We ran r2SCAN on r2SCAN+rVV10 geometries on a Si atom (bonded to 3 H and N) of intact adsorbed SiH3(NiPr2) on bare Ru(0001) surface (adsorbed at an areal density of 0.99/nm²) (remark: at best metastable, as a reacted form is lower) and found that its Si Bader charge (ground state) is 2.71 e.